Calculated properties

r2SCAN+rVV10 gives LaZn₃P₃ (P6₃/mmc) a magnetic moment of 0.00 μB/atom.

r2SCAN+rVV10 gives the BiTh₂N₂(103) surface (I4/mmm) a work function of 3.29 eV.

r2SCAN+rVV10 predicts that the (001) surface of Tl2Cu2SiS4 (Ibam) has a semilocal ionisation energy of 3.78 eV and a semilocal electron affinity of 2.71 eV.

PBE gives Th₃In (Pm3̄n) a density of 10.63 g/cm³, a cohesive energy of 5.32 eV/atom and a states at Fermi level of 1.29 per eV per atom.

PBE predicts that Al Σ11(113) with two Ni has a boundary energy of 0.058 J/m², a work of separation of 1.74 J/m² and a boundary expansion of 0.609 Å.

RPBE gives the (10-10) surface of Ba2Pt2H (P-6m2) an adsorption energy of H by RPBE of -0.04 eV, an adsorption energy of Cl by RPBE of -2.17 eV and an adsorption energy of H less that of Cl by RPBE of 2.13 eV.

r²SCAN gives Pd₆B (C2/c) a volume of 14.0 Å³/atom.

PBE gives ThUGa₆ (Fm3̄m) a largest atomic moment of 2.12 μB, a magnetisation of 0.18 T, a size of the spin polarisation at Fermi level of 16 % and a lead of parallel spins over the best other order of 71 meV per magnetic atom.

r²SCAN predicts that the GdAl(010) surface (Cmcm) has an energy of H2's fragments side by side in r2SCAN of -1.25 eV and an adsorption energy of whole H2 in r2SCAN of -0.18 eV.

PBE predicts that BaRh3B2 (P6/mmm) has a magnetic moment of 0.00 μB/atom.

r²SCAN gives Hf₂CoCu (Fm3̄m) a mean surface energy of the equilibrium shape of 2.03 J/m², a flatness of the equilibrium shape of 1, an elongation of the equilibrium shape of 1, a sphericity of the equilibrium shape of 0.94 and a formation energy of a 5 nm particle of 0.024 eV per atom.

HSE06 gives Y₂GeBr₂ (R3̄m) a calculated least direct gap of 1.06 eV.

r2SCAN+rVV10 gives YSeCl (Pmmn) a magnetic moment of 0.00 μB/atom.

r2SCAN gives a crystal of GaP with zinc doping of 10^18.5 per cm³, thermally annealed at 500 °C following 1000 °C growth at anion share 0.6 under hydrogen at 10^−2 bar a log10 of the holes per cm³ of 18.37, a log10 of the solubility per cm³ of 20.40 and a supersaturation of -0.985 eV.

r2SCAN+rVV10 predicts that GeNF (R3̄m) has a density of 4.55 g/cm³, an energy above competing phases of 101 meV/atom and a cohesive energy of 4.37 eV/atom.

r²SCAN predicts that Sr₃BN₃ (P6₃/m) has a formation energy of -0.98 eV/atom.